Computed values

PBEsol gives the sodium gadolinium selenide NaGdSe₂ (R3̄m, No. 166) (-0.8% biaxial strain parallel to (0001)) an out-of-plane strain normal to (0001) of 0.662 %.
r2SCAN gives InAlWO6 (P-31c) (+2% biaxial strain in the (0001) plane) an out-of-plane strain normal to (0001) of -1.902 %.
r2SCAN gives InGa₅As₃Sb₃ (P3m1, No. 156) (+1.6% biaxial strain parallel to (0001)) an out-of-plane strain normal to (0001) of -0.805 %.
r2SCAN predicts that Al₂B₅N₆P (R3m, No. 160) (+3% biaxial strain parallel to (0001)) has an out-of-plane strain normal to (0001) of -0.782 %.